Simulation summary

1. SrCsAs (P4/nmm): LMBJ electron effective mass m* 0.31 mₑ
2. AgCs2I (P4/mmm): MGGAC electron effective mass m* 0.48 mₑ
3. Zn2HgMg3S2Se4 (P1): DFT (PBEsol) electron effective mass m* 0.14 mₑ
4. Al4CdAs4S (R3m): MVS electron effective mass m* 0.35 mₑ
5. HfSi2GeO8 (Cmm2): mBJ electron effective mass m* 0.47 mₑ
6. CdLi2SiSe2Te2 (Fmm2): BLYP electron effective mass m* 0.17 mₑ
7. Mg2Ba2Te3Se (Pm): DFT (PBEsol) (remark: doubtful) electron effective mass m* 0.52 mₑ
8. BeBa3N2O (P4/mmm): DFT (PBEsol) electron effective mass m* 0.49 mₑ